Simulation summary

Within r²SCAN shifted to the HSE06 gap, Rb<sub>2</sub>Sr(TeO<sub>3</sub>)<sub>2</sub> in R-3m, No. 166 is found to have a refractive index at long wavelengths of 1.77, an electronic permittivity of 3.14, a refractive index at 589 nm of 1.81, a birefringence at long wavelengths of 0.140, a birefringence at 589 nm of 0.157 and a Abbe number of 29.
Cs2UI4Cl2 in C2/m was studied in r²SCAN+U shifted to the HSE06 gap, where its refractive index at long wavelengths equals 1.87, its electronic permittivity equals 3.49, its refractive index at 589 nm equals 1.93, its birefringence at long wavelengths equals 0.089, its birefringence at 589 nm equals 0.121 and its onset of direct absorption at 1 per μm equals 2.77 eV.
Na<sub>2</sub>HAt in P4/nmm, No. 129 was studied in r²SCAN shifted to the HSE06 gap, where its refractive index at long wavelengths equals 1.90, its electronic permittivity equals 3.61, its refractive index at 589 nm equals 1.97, its birefringence at long wavelengths equals 0.004, its birefringence at 589 nm equals 0.008 and its Abbe number equals 17.
Within r²SCAN shifted to the HSE06 gap, SrAgCuSe<sub>2</sub> in C2/m, No. 12 is found to have a refractive index at long wavelengths of 2.75, an electronic permittivity of 7.54, a refractive index at 589 nm of 3.01, a birefringence at long wavelengths of 0.215, a birefringence at 589 nm of 0.221 and an onset of direct absorption at 1 per μm of 1.36 eV.